Computed values

Ru2Ni3Al3Si2 (space group Amm2), +2% biaxial strain parallel to (001) by HISS => calculated energy gap 0.00 eV